Calculated properties

According to LC-ωPBE-D3(BJ)/SMD//B3LYP-D4 with no outer waters, the aqueous conversion of [Co(C5H7NO4)(H2O)3] (octahedral, quartet, ligand bound by 1 amine N and 2 carboxyl O) to [Co(C5H7NO4)(H2O)4] (octahedral, quartet, ligand bound by 1 amine N and 1 carboxyl O) (balanced by liquid water; ligand, in any protonation state: L-glutamate) (remark: not checked against measurements) has a standard Gibbs energy change at 25 °C of 29.7 kJ mol⁻¹.

At the r²SCAN level, an O atom (bonded to 1 In, 1 Ga and 1 Zn; 2.99 Å from the defect) at interstitial H (charge +1; as a hydroxyl; nearest metals Zn at 2.5 Å, Zn at 2.5 Å, Ga at 2.5 Å, In at 2.7 Å and In at 3.2 Å) in amorphous multicomponent oxide with In, Ga and Zn cations in a mole ratio of 2:1:2 (remark: not checked against measurements; a learned potential made the glass; without the cell's charged background, about 0.2 eV higher per unit of positive charge; with the core hole its sign may differ) shows an initial-state O 1s binding energy relative to the average for oxygen in the defect-free film of -0.02 eV and a defect-induced initial-state shift in the O 1s binding energy of the same atom of 0.24 eV.

At the scalar-relativistic r²SCAN level, an isolated pair of neutral Re and Tl atoms (lowest electronic state found, classical scattering by the repulsive part of the potential, Tl striking Re at rest, by laboratory energy) (remark: not checked against measurements) shows a S$_{n}$(E = 210 eV) of 623 eV Å², a S$_{n}$(E = 629 eV) of 1220 eV Å², a S$_{n}$(E = 2098 eV) of 2400 eV Å² and a S$_{n}$(E = 6293 eV) of 4210 eV Å².

At the HISS level, N on O's site in amorphous InGaZnO4 (cooled at 270 K/ps) (at an O site originally bonded to Ga at 1.87 Å, Ga at 1.92 Å, In at 2.18 Å, Zn at 2.22 Å) (remark: a learned potential made the glass; not checked against measurements, and a related check on crystals missed; a single hole may be bound too weakly; one site in one model; may include the glass's own relaxation; includes a lasting rearrangement of the glass) shows an effective correlation energy U_eff of -0.20 eV.

According to r²SCAN+rVV10, aniline adsorbed on bare diamond(100), with symmetric dimers (2×1) (coverage 0.99 per nm², intact) has a shortest C(ads)–C(surf) bond of 1.54 angstrom, a largest Δr(C–C) upon adsorption of 0.180 angstrom, a largest C-N bond length change, adsorbed minus free molecule of -0.010 angstrom and a largest C-H bond length change, adsorbed minus free molecule of 0.010 angstrom.

According to ωB97M-V//ωB97X-D3(BJ), the gas-phase dissociation MgCp(NEt2)⁺ → Mg(NEt2)⁺ (rearranged) + Cp (remark: not checked against measurements) has an E$_{diss}$ at 0 K of 3.41 eV.

According to HSE06 on r²SCAN geometries, a Zn atom (neighbours O at 1.90, 1.94 and 2.01 Å; H at 1.80 Å; nearest metal Zn at 2.83 Å; 1.8 Å from the defect) at an O vacancy holding one H (charge +1; as H on metal; the missing O was bonded to 1 In and 3 Zn; nearest metals In at 2.0 Å, Zn at 2.1 Å, Zn at 2.3 Å, Zn at 3.1 Å and Zn at 3.2 Å) in amorphous oxide of In and Zn in the atomic ratio 1:5 (remark: such values missed their lab check; a learned potential made the glass) has a C_Q (e²qQ/h) of ⁶⁷Zn of -24.2 MHz and an electric field gradient asymmetry parameter of 0.44.

According to harmonic transition-state theory on rev-vdW-DF2, the reaction Al(CH3)3Cl* + RuCl(CO)3* → Ru(CH3)Cl(CO)3* + Al(CH3)2Cl* on Al/Ru-terminated RuAl(110) (remark: this method missed its lab check on barriers; the barrier may be far too high, as the path may not begin at the reactant's lowest pose; only an estimate, as no saddle converged) has a log10 of the forward rate constant in site⁻¹ s⁻¹ at 200 °C and unit coverages of 0.7, a log10 of the forward rate constant in site⁻¹ s⁻¹ at 300 °C and unit coverages of 3.0, a log10 of the forward rate constant in site⁻¹ s⁻¹ at 400 °C and unit coverages of 4.6 and a log10 of the site-normalized backward rate constant in s⁻¹ at unit coverages, 300 °C of -4.9.

According to r²SCAN ΔSCF on r²SCAN+rVV10 geometries, a Zn atom (in CH2Zn; bonded to C, and to O of the surface) of the adsorbed product of the step O-ZnMe* + H → O-Zn(CH2)* + H2 (earlier: ZnMe2 binds at O-H and loses Me as CH4) on (101) surface of α-cristobalite SiO$_{2}$ with a single-silanol density of 4.9 nm⁻² (0.61 nm⁻² coverage) (remark: not checked against measurements; the product may have lower forms) has a core-level Zn 2p3/2 binding-energy shift (relative to Zn bonded to 2 C in gaseous ZnMe2) of -0.18 eV, an initial-state part of the Zn 2p3/2 shift (relative to Zn bonded to 2 C in gaseous ZnMe2) of 0.38 eV and a final-state (screening) part of the Zn 2p3/2 shift (relative to Zn bonded to 2 C in gaseous ZnMe2) of -0.56 eV.

According to rev-vdW-DF2//r²SCAN+rVV10, the ligand transfer F* + AlCl(CH3)2 → CH3* + AlFCl(CH3), which hands CH3 to a top Hf atom (originally bonded to 6 F; already with 2 CH3 in place of as many F) on HfF$_{4}$(100) (1.52 nm^2 surface supercell) (remark: not checked against measurements; other bonds change too; the product has a lower form) has a reaction energy at infinite separation of both reactants and products of 1.64 eV and a ΔE$_{des}$ of the gaseous product of 1.95 eV.

According to BEEF-vdW on rev-vdW-DF2 geometries, an ordered monolayer of the thiol C11H24S (R-SH → RS* + ½ H2, R = undecyl) on bare NiAl(110) (4.33 molecules per nm², 1 per cell) (remark: this kind of calculation missed its lab check; such changes were mostly too negative) has a work-function modification Δϕ due to the coating of -1.14 eV.

At the binary-encounter-Bethe (BEB) theory on G0W0 levels//ωB97X-D3(BJ) level, gaseous OsO2Cl (name: chlorodioxoosmium) (remark: not checked against measurements) shows an electron-impact ionization rate constant (Maxwellian EEDF, T$_{e}$ = 2 eV) of 1.7e-16 m³/s, an electron-impact ionization rate constant (Maxwellian EEDF, T$_{e}$ = 3 eV) of 1.6e-15 m³/s, an electron-impact ionization rate constant (Maxwellian EEDF, T$_{e}$ = 5 eV) of 1.2e-14 m³/s and an electron-impact ionization rate constant (Maxwellian EEDF, T$_{e}$ = 10 eV) of 6.8e-14 m³/s.

At the r²SCAN with half a core hole level, an O atom (of a hydroxyl; neighbours Ga at 1.93 Å (which has 5 O), Ga at 2.11 Å (6 O), In at 2.62 Å (6 O); H at 0.982 Å; 0.98 Å from the defect) at interstitial H (charge +1; as a hydroxyl; nearest metals Ga at 2.4 Å, In at 2.6 Å, Ga at 2.6 Å, In at 2.9 Å and In at 2.9 Å) in amorphous In-Ga-Zn oxide (In:Ga:Zn = 3:1:1) (1 eV broadening, energy scale calibrated to ZnO's measured peak) (remark: such values missed their lab check; a learned potential made the glass) shows a leading-edge position of the O K-edge XAS at σ$_{abs}$ = 0.25 Mb of 533.89 eV, an O K-edge XAS centroid (528–548 eV) of 540.07 eV, an O K-edge XANES peak energy (peak 1 of 3) of 535.9 eV, an O K-edge absorption peak energy (2nd of 3 peaks) of 539.1 eV and an O K-edge absorption peak energy (3rd of 3 peaks) of 540.8 eV.

At the ωB97M-V/C-PCM//B3LYP-D4 level, H$_{3}$PO$_{4}$-induced scission of the Si–O linkage of Si(OH)$_{3}$-OH in the aqueous phase (6 additional explicit water molecules, 1 M etchant, associative mechanism) (remark: this method missed its lab check; the change with temperature is unreliable) shows a log10 of the per-bond transition state theory rate in s⁻¹ at 80 °C in 1 M etchant of 0.5 and a log10 of the per-bond transition state theory rate in s⁻¹ at 160 °C in 1 M etchant of 0.8.

At the r²SCAN molecular dynamics level, the recoil ejection of CuH from the surface of initially adsorbate-free Cu(111) slab with H added at an areal density of 9.1 nm⁻² (recoil of 5.359 eV along the outward normal given to the entire CuH group with the ligands it shares with neighbours, 9 Cu–Cu, 1 Cu–H and 2 H–Cu bonds to the surface, Cu 0.93 Å beneath the top atom, cell area 0.66 nm², 0 K, one trajectory, leaving fragment counted as the kicked atoms and ligands that stayed on, excluding any that detached) shows a spin moment integrated in the departing fragment's atomic spheres at 136.15 fs of 0.21 μB and a spin moment integrated in the departing fragment's atomic spheres at 188.49 fs of 0.30 μB.

At the r²SCAN+rVV10 level, the reaction Si-O + NH3 → Si-NH2 + H-O of one molecule with one Si-O bond in amorphous Zn2SiO4 (at one 1.65 Å bond picked for a low product, with the attacked Si bonded to 4 O, and the leaving O to 1 Si and 2 Zn at angles of 119° and 123° to the bond, before the molecule comes) (remark: a learned potential made the glass) shows a net atomic charge on the attacked Si (Bader) of 3.22 e and an AIM charge on the departing oxygen atom of -1.48 e.

According to r²SCAN + one-dimensional multiphonon theory with HSE06 coupling, a vanadium-on-Al substitution in wurtzite aluminium nitride (total magnetization (μB): 1 for q = +1, 2 for q = 0) (remark: other routes probably dominate; such values missed their lab check badly, and real capture can be far faster) has an electron-capture cross section of the +1 charge state at 300 K, direct multiphonon process of 1.5e-24 cm².

According to optB88-vdW on rev-vdW-DF2 geometries, an ordered monolayer of the thiol C7H8S (R-SH → RS* + H*, R = benzyl, H* on a surface anion) on uncovered (110) surface of TiO$_{2}$ with the rutile structure (molecules packed at 3.49 per nm², 2 to a cell) (remark: this kind of calculation missed its lab check; sensitive to the slab's thickness; such changes were mostly too negative; protons moved, so the layer isn't quite the equation's product) has a work function shift relative to the uncoated surface, from the vacuum potential step in the absence of band bending of -1.22 eV.

At the HISS level, interstitial H in amorphous In-Zn oxide (In:Zn = 1:3) (153-atom sample no. 4, Fermi level at the conduction band minimum, against ½H2) (remark: a learned potential made the glass; the activation energy is too high, to judge by measurements) shows a formation plus migration energy for long-range diffusion, from the lowest-energy site, charge state +1 of 0.47 eV.

At the RPBE//rev-vdW-DF2 level, the reaction N2H4* → 2 NH2* on Rh(211) precovered with 1.7 (MeCp) per nm² (cell cross-section 1.78 nm^2) (remark: not checked against measurements; the layer has a lower arrangement that the search missed) shows a Δ$_{r}$E for separately adsorbed species of -2.23 eV.

At the r²SCAN+rVV10 level, one H2O molecule in amorphous Y2Si2O7 (at one cell's bottleneck, in a ring of 3 Y, 3 Si and 6 O atoms, centred 1.95 Å from the nearest atom of the undisturbed glass, closest contact H to O 1.47 Å) (remark: a learned potential made the glass; for the intact gas, which may also react with the glass; a lower path may be missing) shows a hop distance over the barrier of 3.4 angstrom, a max net atomic shift over the hop (glass atoms only) of 0.5 angstrom, a ΔE‡ for that one hop from the shallower to the deeper site (coarser settings) of 1.05 eV and an E$_{m}$ of that single hop from its lower-energy site (coarser settings) of 1.70 eV.

At the harmonic transition-state theory on r²SCAN+rVV10//rev-vdW-DF2 level, the reaction Ir(MeCp)(chd)* → Ir(MeCp)* + chd* on Ir(211) precovered with 1.6 (MeCp) per nm² (1.82 nm² cell, chd: 1,3-cyclohexadiene) (remark: the same calculation in rev-vdW-DF2 missed its lab check on clean surfaces' barriers; an adsorbate's ring lies on the surface, and has nearly left its metal; may be too fast, as any rise to the separated fragments isn't counted) shows a log10 of the forward rate constant in s⁻¹ at 200 °C of 0.1, a log10 of the forward rate constant in s⁻¹ at 300 °C of 2.5 and a log10 of the forward rate constant in s⁻¹ at 400 °C of 4.2.

According to r²SCAN, a Zn atom (bonded to 4 O; 3.98 Å from the defect) at an O vacancy (charge 0; the missing O was bonded to 4 In; nearest metals In at 2.0 Å, In at 2.1 Å, In at 2.2 Å, In at 2.6 Å and Ga at 3.5 Å) in amorphous multicomponent oxide with In, Ga and Zn cations in a mole ratio of 3:1:2 (remark: such values missed their lab check; a learned potential made the glass; includes a lasting rearrangement of the glass) has a C_Q (e²qQ/h) of ⁶⁷Zn of -17.3 MHz and an electric field gradient asymmetry parameter of 0.58.

At the r²SCAN+rVV10 level, an α-In$_{2}$Se$_{3}$-type monolayer of In$_{2}$Se$_{2}$Te (Se-In-Se-In-Te from the bottom) (uniform switching at fixed lattice from fourfold-below, sixfold-above, s = path length summed over all atoms, polar form having its fourfold metal below) (remark: not checked against measurements; rough, as the gap is nearly or fully closed) shows an electrostatic potential discontinuity Δφ(s = 5.07 Å), upper vacuum minus lower of 1.52 V.